Computed values

Crystal; Symmetry; Case; Functional; Energy of adsorption of NH3 from the D4-corrected HSE06 hybrid functional [eV]
B3 BeTe; -; (110) surface, slab: large; the study of adsorption in HSE06+D4 (starting from r2SCAN+rVV10's structures); -1.73
half-Heusler HfCoSb; F-43m; (110) surface, slab: large; the study of adsorption in HSE06+D4 (starting from r2SCAN+rVV10's structures); -1.39
orthorhombic BeAlVO4; Pnma; (100) surface; the study of adsorption in HSE06+D4 (starting from r2SCAN's structures); -1.41
orthorhombic NiPtSiP2Se; Pca2_1; (010) surface, slab: large; the study of adsorption in HSE06+D4 (starting from r2SCAN+rVV10's structures); -1.62
In3GaO6; Ia-3; (111) surface, slab: large; the study of adsorption in HSE06+D4 (starting from r2SCAN's structures); -1.04
CuGa2O4; P4122; (110) surface, slab: large; the study of adsorption in HSE06+D4 (starting from r2SCAN's structures); -1.36
ScAlO3; C2/m; (100) surface; the study of adsorption in HSE06+D4 (starting from r2SCAN's structures); -0.81